{"formula": "low-density non-crystalline InGaZnO4 (mass density 4.75 g/cm³)", "case": "Ga atom (bonded to 4 O; 3.82 Å from the defect) at an O vacancy (charge 0; the missing O was bonded to 1 In and 2 Ga; nearest metals Ga at 1.5 Å, In at 1.9 Å, Ga at 2.7 Å, Zn at 3.2 Å and Zn at 3.3 Å)", "xc": "HSE06 on r2SCAN geometries", "remark": "such values missed their lab check; a learned potential made the glass; the sign means little, as η is near 1", "gallium-71 quadrupolar coupling C_Q [MHz]": 14.7}
{"formula": "alpha-quartz SiO2", "sg": "P3_221", "case": "substitutional Cr impurity at the Si site, net spin 3 μB at charge -1 and 4 μB at charge -2, in a metastable form at charge -2", "xc": "HSE06", "double acceptor level (1-/2-) above Ev [eV]": 7.28, "double acceptor level (1-/2-) below Ec [eV]": 0.55}